Computed values

formula, space group, case, method, remark, result
IrSi, Pnma, "Cu migration by the vacancy mechanism, on Ir's site, paired with a vacancy of Ir, axes b < a < c", optB86b-vdW on r2SCAN geometries, not checked against measurements; an upper bound; activation energies built on it missed their lab check, "migration barrier E_m (∥ [010]) 2.85 eV; upper bound on the barrier to 3D long-range migration, E_m 2.88 eV; peak energy of the highest impurity–vacancy exchange step, measured from the most strongly bound impurity–vacancy pair 2.34 eV"
diffusion of the interstitial Cu along the Σ11 (113)[1-10] symmetric tilt grain boundary in rock-salt TiN, -, -, r2SCAN, not checked against measurements; a path might leave an antisite behind, "ΔE_m ([33-2]) 3.00 eV; excess migration barrier over bulk for the easiest direction -0.38 eV; migration barrier in the easiest direction minus the bulk's, plus the segregation energy -7.79 eV"
platinum dialuminide, Fm-3m, "vacancy-mediated migration of Y, on Al's site, paired with a vacancy of Al", RPBE on r2SCAN geometries, not checked against measurements; activation energies built on it missed their lab check, "migration barrier in all three dimensions 0.97 eV; peak energy of the highest impurity–vacancy exchange step, measured from the most strongly bound impurity–vacancy pair 0.08 eV"
diffusion of the W vacancy along the coincidence interface of tetragonal WSi2(110) with N-terminated TiN(111), -, "matched at 4:9 surface cells, rotated by 0.2°, TiN strained by 1.2% and 0.4%", RPBE, the same calculation in r2SCAN missed its lab check; an idealized interface, "ΔE_m ([-111]) 2.32 eV; excess migration barrier over bulk for the easiest direction -3.43 eV; migration barrier in the easiest direction minus the bulk's, plus the segregation energy -5.85 eV"
zincblende gallium arsenide, -, "S_i diffusion, path: the lowest for long-range travel, charge 0", HSE06, -, diffusion barrier 0.84 eV
zirconium nitride, Fm-3m, "vacancy-mediated migration of Sb, on N's site, paired with a vacancy of N", RPBE on r2SCAN geometries, not checked against measurements; activation energies built on it missed their lab check, "migration barrier in all three dimensions 2.84 eV; peak energy of the highest impurity–vacancy exchange step, measured from the most strongly bound impurity–vacancy pair 2.57 eV"
silver, Fm-3m, "vacancy-mediated migration of Sc, on Ag's site, paired with a vacancy of Ag", RPBE on r2SCAN geometries, not checked against measurements, "migration barrier in all three dimensions 0.59 eV; peak energy of the highest impurity–vacancy exchange step, measured from the most strongly bound impurity–vacancy pair 0.59 eV; solute–vacancy binding energy (positive = attractive) 0.03 eV"
MoN, Pnma, "Rh migration by the interstitial mechanism, axes b < c < a", r2SCAN, "not checked against measurements; the perfect host can distort, which makes this less sure", migration barrier E_m (∥ [010]) 1.81 eV; migration barrier in all three dimensions 2.11 eV; dissolution energy of Rh at the rate-limiting saddle point (reference: bulk rhodium) 9.41 eV
niobium disilicide, P6222, Ir_i diffusion, optB86b-vdW on r2SCAN geometries, not checked against measurements, migration barrier E_m (∥ [100]) 1.81 eV; migration barrier in all three dimensions 2.24 eV; dissolution energy of Ir at the rate-limiting saddle point (reference: bulk iridium) 4.02 eV
niobium nitride, P-6m2, Pd_i diffusion, optB86b-vdW on r2SCAN geometries, not checked against measurements, "in-plane migration barrier, (001) plane 1.98 eV; upper bound on the barrier to 3D long-range migration, E_m 2.50 eV; dissolution energy of Pd at the rate-limiting saddle point (reference: bulk palladium) 12.97 eV"
zirconium disilicide, Cmcm, "vacancy-mediated migration of Li, on Si's site, paired with a vacancy of Si, axes c < a < b", PBEsol on r2SCAN geometries, not checked against measurements; activation energies built on it missed their lab check, "migration barrier E_m (∥ [001]) 1.11 eV; upper bound on the migration barrier within the (010) plane 1.18 eV; upper bound on the barrier to 3D long-range migration, E_m 1.81 eV; peak energy of the highest impurity–vacancy exchange step, measured from the most strongly bound impurity–vacancy pair 0.96 eV"
molybdenum phosphide, P-6m2, W_i diffusion, RPBE on r2SCAN geometries, not checked against measurements; a lower path may be missing, "in-plane migration barrier, (001) plane 0.62 eV; upper bound on the barrier to 3D long-range migration, E_m 0.72 eV; dissolution energy of W at the rate-limiting saddle point (reference: bulk tungsten) 8.28 eV; diffusion barrier between interstitial sites, excluding paths that rest on a host atom's site 0.37 eV"
diffusion of the pair of substitutional Al and a vacancy on Ta sites along the Σ7 (21-30) twin boundary in WC-type TaN, -, -, r2SCAN, not checked against measurements, ΔE_m ([0001]) 3.67 eV; ΔE_m ([4-510]) 6.15 eV
zirconium carbide, Fm-3m, "vacancy-mediated migration of Fe, on Zr's site, paired with a vacancy of Zr", r2SCAN, not checked against measurements; a lower path may be missing; activation energies built on it missed their lab check, "migration barrier in all three dimensions 4.24 eV; peak energy of the highest impurity–vacancy exchange step, measured from the most strongly bound impurity–vacancy pair 4.04 eV"
RhSi, Pnma, "Fe migration by the interstitial mechanism, axes b < a < c", r2SCAN, not checked against measurements, "migration barrier E_m (∥ [010]) 1.34 eV; in-plane migration barrier, (100) plane 1.55 eV; migration barrier in all three dimensions 1.92 eV; dissolution energy of Fe at the rate-limiting saddle point (reference: bulk iron) 3.60 eV"
wurtzite BeO, P63mc, "Li migration by the interstitial mechanism, path: the lowest for long-range travel within one plane, charge +1", PBEsol, not checked against measurements, "diffusion barrier 1.34 eV; pressure derivative of the migration barrier, dE_m/dP 3.8 Å³; rate of change of the diffusion barrier with equibiaxial tensile strain in the (001) plane 47 meV/%; change in migration barrier per unit tensile strain, uniaxial stress along [100] 17 meV/%"
WSi2, I4/mmm, "Be migration by the vacancy mechanism, on Si's site, paired with a vacancy of Si", PBEsol on r2SCAN geometries, not checked against measurements; activation energies built on it missed their lab check, "in-plane migration barrier, (001) plane 0.70 eV; upper bound on the barrier to 3D long-range migration, E_m 1.52 eV; peak energy of the highest impurity–vacancy exchange step, measured from the most strongly bound impurity–vacancy pair 0.70 eV"
Ti, P63/mmc, "Sb migration by the vacancy mechanism, on Ti's site, paired with a vacancy of Ti", optB86b-vdW on r2SCAN geometries, not checked against measurements, "in-plane migration barrier, (001) plane 0.65 eV; upper bound on the barrier to 3D long-range migration, E_m 0.95 eV; peak energy of the highest impurity–vacancy exchange step, measured from the most strongly bound impurity–vacancy pair 0.65 eV; solute–vacancy binding energy (positive = attractive) 0.27 eV"
tantalum disilicide, P6222, "vacancy-mediated migration of La, on Si's site, paired with a vacancy of Si", optB86b-vdW on r2SCAN geometries, not checked against measurements; activation energies built on it missed their lab check, "migration barrier E_m (∥ [001]) 2.86 eV; upper bound on the barrier to 3D long-range migration, E_m 3.30 eV; peak energy of the highest impurity–vacancy exchange step, measured from the most strongly bound impurity–vacancy pair 2.82 eV"
NiSi2, Fm-3m, Pt migration by the interstitial mechanism, PBEsol on r2SCAN geometries, not checked against measurements, migration barrier in all three dimensions 2.26 eV; dissolution energy of Pt at the rate-limiting saddle point (reference: bulk platinum) 3.04 eV
dinickel silicide, Pnma, "vacancy-mediated migration of K, on Ni's site, paired with a vacancy of Ni, axes b < a < c", optB86b-vdW on r2SCAN geometries, not checked against measurements; an upper bound; activation energies built on it missed their lab check, "migration barrier E_m (∥ [010]) 1.66 eV; upper bound on the barrier to 3D long-range migration, E_m 1.67 eV; peak energy of the highest impurity–vacancy exchange step, measured from the most strongly bound impurity–vacancy pair 1.67 eV"
diffusion of the Si self-interstitial in bulk Pnma NiSi, -, -, RPBE, "the same calculation in r2SCAN missed its lab check; the defect's lowest form includes an antisite, and might come apart", migration barrier E_m 1.05 eV
diffusion of the Ti vacancy along the coherent interface of C54 TiSi2(001) with O-terminated α-quartz SiO2(0001), -, "matched at 1:1 surface cells, rotated by 0.1°, SiO2 strained by -2.9% and -3.4%, with a the shortest axis and c the longest", r2SCAN, this method missed its lab check; an idealized interface, "ΔE_m ([110]) 2.72 eV; migration energy barrier for the in-plane direction perpendicular to [110] 2.72 eV; excess migration barrier over bulk for the easiest direction -1.13 eV; migration barrier in the easiest direction minus the bulk's, plus the segregation energy -3.32 eV"
titanium monosilicide, Pnma, "Pt_i diffusion, axes b < c < a", r2SCAN, not checked against measurements, "migration barrier E_m (∥ [010]) 1.76 eV; migration barrier in all three dimensions 1.96 eV; dissolution energy of Pt at the rate-limiting saddle point (reference: bulk platinum) 4.69 eV; true interstitial energy above the ground-state configuration on a host lattice site 0.02 eV; diffusion barrier between interstitial sites, excluding paths that rest on a host atom's site 1.75 eV"
diffusion of the interstitial B along the Σ3 (112)[1-10] symmetric tilt grain boundary in L12 Al3Sc, -, -, RPBE, not checked against measurements; a path might leave an antisite behind, "ΔE_m ([11-1]) 1.77 eV; excess migration barrier over bulk for the easiest direction -0.34 eV; migration barrier in the easiest direction minus the bulk's, plus the segregation energy -1.34 eV"
diffusion of the pair of substitutional S and a vacancy on Cu sites along the (101)[010] symmetric tilt grain boundary in θ-CuAl2, -, -, RPBE, "not checked against measurements; the defect's lowest form includes an antisite, and might come apart; a path might leave an antisite behind; a lower structure of the clean boundary exists; a lower path may exist", "ΔE_m ([010]) 1.61 eV; ΔE_m ([-101]) 1.61 eV; excess migration barrier over bulk for the easiest direction 0.55 eV; migration barrier in the easiest direction minus the bulk's, plus the segregation energy -0.16 eV"
hafnium, P63/mmc, "vacancy-mediated migration of Mo, on Hf's site, paired with a vacancy of Hf", PBEsol on r2SCAN geometries, not checked against measurements, "in-plane migration barrier, (001) plane 0.63 eV; upper bound on the barrier to 3D long-range migration, E_m 0.70 eV; peak energy of the highest impurity–vacancy exchange step, measured from the most strongly bound impurity–vacancy pair 0.63 eV; solute–vacancy binding energy (positive = attractive) 0.12 eV"
Ti2AlC, P63/mmc, "Na migration by the vacancy mechanism, on Al's site, paired with a vacancy of Al", r2SCAN, not checked against measurements; a structure wasn't relaxed in its final electronic state; activation energies built on it missed their lab check, "in-plane migration barrier, (001) plane 0.85 eV; peak energy of the highest impurity–vacancy exchange step, measured from the most strongly bound impurity–vacancy pair 0.39 eV"
Ni2Al3 intermetallic, P-3m1, "vacancy-mediated migration of Hf, on Al's site, paired with a vacancy of Al", PBEsol on r2SCAN geometries, not checked against measurements; an upper bound; activation energies built on it missed their lab check, "in-plane migration barrier, (001) plane 1.28 eV; upper bound on the barrier to 3D long-range migration, E_m 1.63 eV; peak energy of the highest impurity–vacancy exchange step, measured from the most strongly bound impurity–vacancy pair 0.62 eV"
diffusion of the interstitial H along the coincidence interface of Si-terminated CoSi2(111) with β-Si3N4(0001), -, "matched at 4:1 surface cells, rotated by 0°, Si3N4 strained by -1.2% and -1.2%", PBEsol, "the same calculation in r2SCAN missed its lab check; an idealized interface; depends on the coverage, as the cell is narrow", "ΔE_m ([-101]) 1.36 eV; ΔE_m ([1-21]) 1.36 eV; excess migration barrier over bulk for the easiest direction 1.06 eV; migration barrier in the easiest direction minus the bulk's, plus the segregation energy -0.35 eV"
ruthenium aluminide, Pm-3m, "vacancy-mediated migration of Si, starting from Si on Ru's site and a vacancy of Ru, whose lowest pair has Si moved to Al's site", PBEsol on r2SCAN geometries, not checked against measurements; activation energies built on it missed their lab check, "migration barrier in all three dimensions 2.11 eV; peak energy of the highest impurity–vacancy exchange step, measured from the most strongly bound impurity–vacancy pair 2.06 eV"
dititanium nitride, P42/mnm, Sb_i diffusion, PBEsol on r2SCAN geometries, not checked against measurements, migration barrier E_m (∥ [001]) 0.75 eV; migration barrier in all three dimensions 2.28 eV; dissolution energy of Sb at the rate-limiting saddle point (reference: bulk antimony) 6.40 eV